formula  space group  case  theory  remark  result
GaCu2Mg  P4/mmm, no. 123  -  SevenNet-l3i5 (machine-learned potential)  doubtful: it relaxed to a cell whose proportions differ from the given one's by over 8%  Voigt–Reuss–Hill shear modulus 27.31 GPa; Young's modulus (Voigt–Reuss–Hill average) 74.48 GPa; C11 131.9 GPa; C12 70.88 GPa; C13 79.99 GPa; C33 100.5 GPa
AuCsS  Cmcm, no. 63  -  PBEsol+D3  -  calculated lowest direct band-gap energy E_dir 1.996 eV
SnTe  Pnma  -2% biaxial strain in the (100) plane  rVV10  without LO-TO splitting  maximum zone-center phonon frequency (no LO-TO splitting) 126 cm-1
Be5MgS2Te4  P3m1, no. 156  -1.5% [0001] uniaxial strain  CHGNet 0.3.0+D3(BJ) (machine-learned potential)  -  mean atomic volume 20 A^3/atom
TaRhPtCu  F-43m  -  PBEsol  without LO-TO splitting  maximum zone-center phonon frequency (no LO-TO splitting) 193 cm-1
Lu2SrO4  Fd-3m, no. 227  -  r2SCAN  without LO-TO splitting  maximum zone-center phonon frequency (no LO-TO splitting) 592 cm-1
spinel Sc2MgSe4  Fd-3m  -  LDA  -  mean atomic volume 24 A^3/atom
VScO4  Cmcm, no. 63  -  LDA  -  m_e* 1.02 m_0
SnCdCu2Te3S  Cm, no. 8  -  r2SCAN  -  average distance from Te to its 4 nearest neighbors 2.706 angstrom; average distance from S to its 4 nearest neighbors 2.417 angstrom
MnInP  P4/nmm, no. 129  -  PBEsol  -  mean atomic volume 15 A^3/atom
Pd3HgO6  Cmmm  -  PET-OMat-S (machine-learned potential)  -  bulk modulus 165 GPa
HgMgS2  P3m1, no. 156  -  r2SCAN  -  formation energy from the elements -0.9 eV per atom